compound, case, theory, remark, out-of-plane electric field in the film (negative when opposite to the polarization) [MV/cm]
orthorhombic (Pca2_1) Hf0.5Zr0.5O2(001) ferroelectric capacitor with Ru(0001) electrodes at zero bias, "tFE = 8 cation layers, ordered cations, hcp-Ru strained to the FE lattice, abrupt monodomain model, P vs. cubic fluorite", r2SCAN+rVV10, not checked against measurements; the electrode is strained by up to 5.9%, 1.2
a shorted capacitor of polar (Pca21) Hf0.5Zr0.5O2 (001) between Mo(110) electrodes, "8 cation planes thick, ordered alloy, bcc Mo strained to fit the film, single domain, polarization counted from cubic fluorite, with Si in place of all the outermost cations at its top interface, polarized away from the top interface", PBEsol on r2SCAN+rVV10 geometries, not checked against measurements, -0.2
orthorhombic (Pca2_1) Hf0.5Zr0.5O2(001) ferroelectric capacitor with W(110) electrodes at zero bias, "8-cation-layer monodomain film, cation-ordered, sharp interfaces, bcc W electrodes strained to the film lattice, 1/2 excess O per terminal cation at the top interface, P referenced to cubic fluorite and directed away from the top electrode", RPBE on r2SCAN+rVV10 geometries, not checked against measurements, 1.1